mBEEF predicts that the AlRuCrHf(110) surface [F-43m, No. 216] (11.0 Å film) has a magnetization M of 0.77 Bohr magnetons per atom.
PBEsol predicts that Fe$_{5}$Sb$_{4}$ [Imm2, No. 44] has a magnetization M of 0.82 Bohr magnetons per atom.
r2SCAN predicts that the ULiN$_{2}$(001) surface [I4$_{1}$/amd, No. 141] (16.5 Å film) has a magnetization M of 0.25 Bohr magnetons per atom.
LDA gives a freestanding sheet of TaFeTe$_{3}$ [P2$_{1}$/m, No. 11] (2 layers) a magnetization M of 0.35 Bohr magnetons per atom.
HSE06 predicts that the Co$_{3}$Si(010) surface [Cmcm, No. 63] (11.0 Å film) (remark: doubtful: the cells may be in different spin or electronic states, so their differences needn't come from the stated change) has a magnetization M of 1.23 Bohr magnetons per atom.
SOGGA predicts that the NiCo$_{3}$SiGe(100) surface [Pmn2$_{1}$, No. 31] (7.4 Å film) has a magnetization M of 0.39 Bohr magnetons per atom.
r²SCAN+SOC predicts that Fe$_{2}$RhRuP$_{4}$ [Pm, No. 6] has a magnetization M of 0.01 Bohr magnetons per atom.
PBEsol predicts that TiNaCs$_{2}$F$_{6}$ [Fm-3m, No. 225] has a magnetization M of 0.10 Bohr magnetons per atom.
r2SCAN predicts that a slab cut parallel to the (010) plane of Pb$_{2}$FeLiO$_{6}$ (about 8 Å thick (on the ordered crystal's own axes)) (remark: not the ground state) has a magnetization M of 0.32 Bohr magnetons per atom.
r2SCAN predicts that the Mn$_{5}$Nb$_{4}$Zr(101) surface [P4/mmm, No. 123] (11.9 Å film) has a magnetization M of 0.38 Bohr magnetons per atom.
LDA predicts that the MnCoS$_{3}$(010) surface [P2$_{1}$/m, No. 11] (9.8 Å film) (remark: doubtful) has a magnetization M of 0.22 Bohr magnetons per atom.
HISS predicts that the ZrMnSrN$_{3}$(001) surface [P2$_{1}$/m, No. 11] (14.6 Å film) has a magnetization M of 0.47 Bohr magnetons per atom.